[rVV10] 2H-MoTe2, under +4.5% shear between [1-100] and [0001]: energy difference ΔE with respect to the unstrained lattice = 2.590 meV/atom, σ_shear = 0.648 GPa
[EAM (force field)] Fe7Ni [#47], (001) biaxial strain, ε = -1.5%: energy difference ΔE with respect to the unstrained lattice = 6.541 meV/atom, average in-plane stress (tensile positive) = -6.258 GPa
[SevenNet-l3i5 (machine-learned potential)] VW3 [#71], ε_biax = -2.4% in the (010) plane, all other strains zero: energy difference ΔE with respect to the unstrained lattice = 35.88 meV/atom, average in-plane stress (tensile positive) = -16.09 GPa
[PET-OMat-S (machine-learned potential)] PtCu3Al6 [P3m1], +2.4% biaxial strain in the (0001) plane, other dimensions held: energy difference ΔE with respect to the unstrained lattice = 13.35 meV/atom, average in-plane stress (tensile positive) = 5.536 GPa
[PET-OMAD-S (machine-learned potential)] Ruddlesden-Popper Ca3Ti2O7, (001) biaxial strain, ε = +0.75%: energy difference ΔE with respect to the unstrained lattice = 1.077 meV/atom, average in-plane stress (tensile positive) = 1.913 GPa
[PET-OMat-S (machine-learned potential)] Hf4AuGeC2 [#187], ε_biax = +3% in the (0001) plane, all other strains zero: energy difference ΔE with respect to the unstrained lattice = 29.61 meV/atom, average in-plane stress (tensile positive) = 9.119 GPa
[MEAM (force field)] Pt7Cu [#225], ε_[111] = -1%, uniaxial: energy difference ΔE with respect to the unstrained lattice = 0.976 meV/atom, stress along the uniaxial loading direction (positive for tension) = -2.133 GPa
[PET-MAD-S 1.6+D3(BJ) (machine-learned potential)] In4Ga2Te3Se3 [#156], (0001) biaxial strain, ε = -2.4%: energy difference ΔE with respect to the unstrained lattice = 9.292 meV/atom, average in-plane stress (tensile positive) = -2.117 GPa
[r2SCAN+D3(BJ)] Sb8S9 [#166], uniaxial ε_[1-100] = -2.4%, ε⊥ = 0: energy difference ΔE with respect to the unstrained lattice = 4.521 meV/atom, stress along the uniaxial loading direction (positive for tension) = -2.437 GPa
[GFN1-xTB (tight binding)] Cu, ε_[001] = -1.5%, uniaxial: energy difference ΔE with respect to the unstrained lattice = 0.322 meV/atom, stress along the uniaxial loading direction (positive for tension) = -0.504 GPa
[PET-OMat-S (machine-learned potential)] Ti2W5 [#12], ε_[010] = -1.6%, uniaxial: energy difference ΔE with respect to the unstrained lattice = 3.168 meV/atom, stress along the uniaxial loading direction (positive for tension) = -3.955 GPa
[MS-B86bl] PtLi7 [#225], (001) biaxial strain, ε = +3%: energy difference ΔE with respect to the unstrained lattice = 1.749 meV/atom, average in-plane stress (tensile positive) = 0.329 GPa
[DFT-r2SCAN] In2AsP [#123], under +2.25% shear between [001] and [110] (remark: doubtful: the k-mesh, or the interpolation on it, may be too coarse): energy difference ΔE with respect to the unstrained lattice = 0.495 meV/atom, σ_shear = 0.461 GPa
[PET-OMAD-S (machine-learned potential)] Sn3Si2 [#160], ε_[11-20] = +1.6%, uniaxial: energy difference ΔE with respect to the unstrained lattice = 1.357 meV/atom, stress along the uniaxial loading direction (positive for tension) = 0.970 GPa
[SevenNet-0 (machine-learned potential)] Sr2Ti2Sb2OF2 [#139], (001) biaxial strain, ε = +2%: energy difference ΔE with respect to the unstrained lattice = 7.964 meV/atom, average in-plane stress (tensile positive) = 3.195 GPa
[SevenNet-l3i5 (machine-learned potential)] Ga7P5Sb2 [#160], (10-10) biaxial strain, ε = +1.5%: energy difference ΔE with respect to the unstrained lattice = 3.669 meV/atom, average in-plane stress (tensile positive) = 1.678 GPa
[PET-OMat-S (machine-learned potential)] BaSrFe2O6 [#123], under +4.5% shear between [001] and [100]: energy difference ΔE with respect to the unstrained lattice = 6.837 meV/atom, σ_shear = 3.872 GPa
[PET-MAD-S 1.6 (machine-learned potential)] ScGe2 [#63], under +2.25% shear between [100] and [001]: energy difference ΔE with respect to the unstrained lattice = 2.138 meV/atom, σ_shear = 1.655 GPa
[DFT-r2SCAN] Sr2SiGeH12 [#166], ε_biax = +2.4% in the (0001) plane, all other strains zero: energy difference ΔE with respect to the unstrained lattice = 2.783 meV/atom, average in-plane stress (tensile positive) = 2.047 GPa
[SevenNet-0 (machine-learned potential)] LiTiPb2O6 [#146], ε_[1-100] = +1.5%, uniaxial: energy difference ΔE with respect to the unstrained lattice = 1.099 meV/atom, stress along the uniaxial loading direction (positive for tension) = 1.804 GPa
[PET-OMAD-S (machine-learned potential)] Nb2Se3 [P21/m], +1.5% shear strain between [001] and [010]: energy difference ΔE with respect to the unstrained lattice = 0.494 meV/atom, σ_shear = 0.552 GPa
[PET-OMat-S (machine-learned potential)] CsBiSSe [R3m], +0.8% biaxial strain in the (0001) plane: energy difference ΔE with respect to the unstrained lattice = 0.759 meV/atom, average in-plane stress (tensile positive) = 0.450 GPa
[DFT-r2SCAN] CdIn2SiO6 [#146], ε_[0001] = +1.5%, uniaxial: energy difference ΔE with respect to the unstrained lattice = 1.582 meV/atom, stress along the uniaxial loading direction (positive for tension) = 3.313 GPa
[PET-OMAD-S (machine-learned potential)] Mg3Pb4S3Se4 [#160], under +1.12% shear between [11-20] and [0001]: energy difference ΔE with respect to the unstrained lattice = 0.398 meV/atom, σ_shear = 0.480 GPa
[PET-OMat-S (machine-learned potential)] CrPt [#123], ε_[001] = -3%, uniaxial: energy difference ΔE with respect to the unstrained lattice = 5.451 meV/atom, stress along the uniaxial loading direction (positive for tension) = -4.642 GPa
[MACE-MPA-0 (machine-learned potential)] HfOSe [P4/nmm], -1.5% biaxial strain in the (110) plane: energy difference ΔE with respect to the unstrained lattice = 7.188 meV/atom, average in-plane stress (tensile positive) = -5.449 GPa
[MACE-MPA-0 (machine-learned potential)] HfZr2Co9 [R-3m], +2% biaxial strain in the (0001) plane, other dimensions held: energy difference ΔE with respect to the unstrained lattice = 13.05 meV/atom, average in-plane stress (tensile positive) = 7.437 GPa
[DFT-r2SCAN] HfSi4C4Sn [Cm], +3% biaxial strain in the (001) plane, other dimensions held: energy difference ΔE with respect to the unstrained lattice = 26.00 meV/atom, average in-plane stress (tensile positive) = 9.479 GPa
[vdW-DF-cx] Cs2AgCuBr6 [#139], ε_biax = +3% in the (001) plane, all other strains zero: energy difference ΔE with respect to the unstrained lattice = 11.04 meV/atom, average in-plane stress (tensile positive) = 1.766 GPa
[rev-vdW-DF2] HgTcF6 [#12], under +2.25% shear between [001] and [010]: energy difference ΔE with respect to the unstrained lattice = -0.049 meV/atom, σ_shear = -0.033 GPa
[MACE-MPA-0 (machine-learned potential)] Y4Ir3Au [#123], ε_[100] = +1%, uniaxial: energy difference ΔE with respect to the unstrained lattice = 0.445 meV/atom, stress along the uniaxial loading direction (positive for tension) = 0.680 GPa
[PET-OMAD-S (machine-learned potential)] CuBiO2 [#11], (001) biaxial strain, ε = -2.25%: energy difference ΔE with respect to the unstrained lattice = 4.330 meV/atom, average in-plane stress (tensile positive) = -1.848 GPa